We ran GAM on cubic PtTiSi (F-43m) and found that its theoretical Eg (direct) is 1.633 eV.
When SrSb2SnO6 (R3) (+1.5% uniaxial strain along [0001]) is calculated with r2SCAN (remark: doubtful), the theoretical Eg (direct) is 3.782 eV.